1. ZB InAs, S substitutional on As, charge +1: r2SCAN interatomic separation r(S-In) for the 4 In atoms closest to S 2.69 Å